First-principles data

1. LaScOTe2 [P4/nmm]: revTPSS calculated band gap 0.00 eV
2. GeSnSTe [R3m], strained +5.4% in shear between [11-20] and [0001]: mTASK calculated band gap 0.76 eV
3. Ag5PdAl9 [R3], +3.6% biaxial strain in the (10-10) plane: MS-B86bl calculated band gap 0.00 eV
4. Ir-Cu compound IrCu5 [R32]: HSE06 calculated band gap 0.00 eV